Crystal  Symmetry  System  Method  Result
Sn2SiGe3  Cm  (010) surface, 6.3 Å film, hydrogen-capped  GGA-PBEsol  distance between the film's outermost nuclei other than H 4.188 Å; shortest distance between two atoms other than H 2.392 Å
CoNi3PdPt3  P-4m2  copper incorporated on the platinum sublattice (Cu_{Pt}) (next to 4 Ni, 4 Pd and 4 Pt), 16.7% Cu  r²SCAN  density of states within about 0.4 eV of the Fermi level 0.907 states/eV per atom; spin polarisation near the Fermi level -60.13 %; net spin moment of the cell 11.31 μB; largest spin moment on one atom 2.200 μB